Task: estimate the rev-vdW-DF2 result for Sr6TeSe2I6 (C2/m).
Answer: energy of formation -2.01 eV/atom

Q: What does r2SCAN+rVV10 give for the (100) surface of Fe2ZnAl (I-4m2) (5.4 Å film)?
A: The surface energy is 2.21 J/m2.

Q: What does r2SCAN+rVV10 give for TiV4Cr(010) (C2/m, monoclinic) (6.2 Å thick film)?
A: The surface energy is 2.82 J/m2.

Task: estimate the HSEsol result for a 2D form of Cu2MoSe4 (P-42m, tetragonal) (thickness of 2 layers).
Answer: ionization energy 5.87 eV

Q: What does MACE-MPA-0+D3(BJ) (machine-learned potential) give for Cu4Sb4Se3STe4 (Pm, monoclinic)?
A: The volume is 24.5 Å³/atom.

Task: estimate the DFT-HSE06 result for Ag_Bi in Ga2SnBi2 (I4/mmm, tetragonal) (1-in-10 replacement).
Answer: density of states within about 0.4 eV of the Fermi level 0.431 states/eV per atom

Q: What does vdW-DF-cx give for molybdenum hemicarbide(10-10) (P-31m, trigonal) (18.0 Å thick film) (remark: doubtful: it includes the strain energy of another functional's geometry)?
A: The surface energy is 3.63 J/m2.

Task: estimate the DFT-r2SCAN result for Mg4IrCu2 (R-3m, rhombohedral).
Answer: density of states within about 0.2 eV of the Fermi level 0.417 states/eV per atom

Q: What does PET-OMAD-S (machine-learned potential) give for Na2CdBrCl3 (Amm2, orthorhombic)?
A: The shear modulus (Hill average) is 9.27 GPa, the Young's modulus (Hill average) is 23.56 GPa, the highest zone-centre vibration of the computed cell is 206.4 cm⁻¹, the energy of mixing from Na2CdBr4 and Na2CdCl4 in the Cmmm structure is -4.373 meV/atom, the Poisson's ratio (Hill average) is 0.271 and the longitudinal speed of sound in a polycrystal is 3.042 km/s.

Q: What does TASK give for YIr2P2 (P4/nmm, tetragonal)?
A: The density of states within about 0.2 eV of the Fermi level is 0.317 states/eV per atom.

Q: What does SevenNet-l3i5 (machine-learned potential) give for the (010) surface of CoFe2Se4 (C2/m) (3.5 Å film)?
A: The surface energy is 0.31 J/m2.

Task: estimate the DFT-r2SCAN result for V3B2(100) (P4/mbm, tetragonal) (11.4 Å thick film).
Answer: surface energy 4.16 J/m2

Task: estimate the MEAM (force field) result for MnFe5Co2 (Cmm2, orthorhombic).
Answer: bulk modulus 180 GPa

Task: estimate the DFT-PBEsol result for Cu_Ga in V2GaC MAX phase (1-in-8 replacement).
Answer: density of states within about 0.4 eV of the Fermi level 0.563 states/eV per atom

Q: What does DFT-HSE06 give for Pb6Sn2Se2AsTe5 (R3m, rhombohedral) (pair arrangement: intermediate) (remark: doubtful: it includes the strain energy of another functional's geometry)?
A: The interaction energy of the pair (negative for attraction) is 0.107 eV.

Task: estimate the DFT-PBEsol result for BaGaAlS4 (P4/nbm, tetragonal).
Answer: energy of formation -1.36 eV/atom